First-principles data

## NbMoTe2Se2 [P-6m2]
r²SCAN with spin-orbit coupling results
average spin splitting at the Fermi level (r2SCAN): 79 meV

## HfNiBi intermetallic [F-43m]
r²SCAN with spin-orbit coupling results
average spin splitting at the Fermi level (r2SCAN): 140 meV

## lithium iridium silicide Li3IrSi [R3m]
r²SCAN with spin-orbit coupling results
average spin splitting at the Fermi level (r2SCAN): 235 meV

## ordered ZrTe2.5S0.5 [Pm]
r²SCAN with spin-orbit coupling results
average spin splitting at the Fermi level (r2SCAN): 50 meV

## Ba2SnBi2 intermetallic [Imm2]
r²SCAN with spin-orbit coupling results
average spin splitting at the Fermi level (r2SCAN): 114 meV

## NaTa2Se4 [Imm2]
r²SCAN with spin-orbit coupling results
average spin splitting at the Fermi level (r2SCAN): 150 meV

## SrHg3Bi intermetallic [P1]
r²SCAN with spin-orbit coupling results
average spin splitting at the Fermi level (r2SCAN): 125 meV

## gold thallium germanide Au3TlGe [Amm2]
r²SCAN with spin-orbit coupling results
average spin splitting at the Fermi level (r2SCAN): 87 meV

## Li3Ag3Pb2 [R3m]
r²SCAN with spin-orbit coupling results
average spin splitting at the Fermi level (r2SCAN): 98 meV

## KBaPt6Ge2 [I4mm]
r²SCAN with spin-orbit coupling results
average spin splitting at the Fermi level (r2SCAN): 123 meV

## NiSbSe [P213]
r²SCAN with spin-orbit coupling results
average spin splitting at the Fermi level (r2SCAN): 15 meV

## bismuth palladium selenide BiPdSe [P213]
r²SCAN with spin-orbit coupling results
average spin splitting at the Fermi level (r2SCAN): 53 meV